Task: estimate the r²SCAN result for a complex of a titanium atom occupying a silicon lattice site and a boron atom occupying a silicon lattice site in β-trisilicon tetranitride (in the q = -1 charge state) (remark: such values missed their lab check).
Answer: initial-state Si 2p binding-energy shift from the perfect crystal (one atom 3.1 Å from the defect's centre) -0.59 eV, initial-state Si 2p binding-energy shift from the perfect crystal (one atom 3.2 Å from the defect's centre) -0.58 eV, initial-state Si 2p binding-energy shift from the perfect crystal (mean over 2 atoms 3.4 Å from the defect's centre) -0.62 eV, initial-state N 1s binding-energy shift from the perfect crystal (one atom 3.6 Å from the defect's centre) -0.70 eV and initial-state Si 2p binding-energy shift from the perfect crystal (mean over 2 atoms 4.2 Å from the defect's centre) -0.61 eV

Q: What does r²SCAN give for F on C's site next to Ge on Si's site in 4H-SiC in P63mc (4H polytype, charge -1, on the C site with 4 Si at 1.88 to 1.90 Å and the Si site with 4 C at 1.88 to 1.89 Å) (remark: such values missed their lab check; the frozen core may make Si's shifts 10 to 20% too large)?
A: The initial-state Si 2p binding-energy shift from the perfect crystal (one atom 3.6 Å from the defect's centre) is -0.38 eV, the initial-state Si 2p binding-energy shift from the perfect crystal (one atom 4.1 Å from the defect's centre) is -0.28 eV and the initial-state Si 2p binding-energy shift from the perfect crystal (one atom 5.0 Å from the defect's centre) is -0.43 eV.